Calculations on S$_3$ScSnTl in Cmcm with r2SCAN+rVV10 yield a m*$_e$ (∥ layers) of 0.60 m₀, an electron DOS effective mass of 2.6 m₀, a N$_c$ at 300 K of 1.1e+20 per cm³, an energy separation to the next conduction band of 0.00 eV, a m$_h$* of 0.91 m₀ and an in-plane hole effective mass of 0.66 m₀.